Calculated properties

Ge1 O2 S1 Sr1 (Cmcm, no. 63)
functional: DFT-r2SCAN
ΔE(VB1–VB2): 0.00 eV

CdSb2H4F16 (P-1)
functional: r²SCAN+rVV10
ΔE(VB1–VB2): 0.00 eV

Cs1 S2 Tb1 (R-3m, no. 166)
functional: r²SCAN+rVV10
ΔE(VB1–VB2): 0.00 eV

Cs1 S2 Sc1 (R-3m, no. 166)
functional: r²SCAN+rVV10
ΔE(VB1–VB2): 0.00 eV

K2Zr(C2O4)3·2H2O (C2/c, no. 15)
functional: r²SCAN+rVV10
ΔE(VB1–VB2): 0.00 eV

Ba1 Nb4 O12 Sr1 (P4/mmm, no. 123)
functional: DFT-r2SCAN
ΔE(VB1–VB2): 0.00 eV

C10H18Al2N2O12 (C2)
functional: r²SCAN+rVV10
ΔE(VB1–VB2): 0.00 eV

C8H4Cu3IN8 (C2/m, no. 12)
functional: r²SCAN+rVV10
ΔE(VB1–VB2): 0.01 eV

Ir2 Sb2 Ti1 Zr1 (Pm, no. 6)
functional: DFT-r2SCAN
ΔE(VB1–VB2): 0.00 eV

Cd1 Cs4 Pb2 Zn1 (C2/m, no. 12)
functional: DFT-r2SCAN
ΔE(VB1–VB2): 0.33 eV

monoclinic RbH2PO4 (P2_1/c, no. 14)
functional: DFT-r2SCAN
ΔE(VB1–VB2): 0.00 eV

F6 Ge1 Li1 Rb1 (P312, no. 149)
functional: DFT-r2SCAN
ΔE(VB1–VB2): 0.00 eV